| formula | symmetry | functional | conduction-band effective mass [mₑ] |
|---|---|---|---|
| Cs2AgIrF6 | Fm-3m | r²SCAN | 0.82 |